Simulation summary

We ran r2SCAN on Ce3GaC [No. 221] and found that its density ρ is 6.85 g cm⁻³, its energy above the lowest-energy combination of other phases is -10 meV/atom, its cohesion energy is 4.88 eV atom⁻¹ and its total density of states (TDOS) at E_F is 0.80 per eV per atom.
When ordered W0.625Mo0.375 [No. 123] is calculated with r²SCAN+rVV10, the density ρ is 15.97 g cm⁻³, the energy above the lowest-energy combination of other phases is 4 meV/atom, the cohesion energy is 7.50 eV atom⁻¹ and the total density of states (TDOS) at E_F is 0.44 per eV per atom.
When Sr8Cu7CdF32 [No. 71] is calculated with r²SCAN+U, the density ρ is 4.51 g cm⁻³ and the energy above the lowest-energy combination of other phases is 12 meV/atom.
We ran r²SCAN+rVV10 on Rb5O2 [No. 12] and found that its density ρ is 2.54 g cm⁻³, its energy above the lowest-energy combination of other phases is 41 meV/atom, its cohesion energy is 2.33 eV atom⁻¹ and its total density of states (TDOS) at E_F is 0.25 per eV per atom.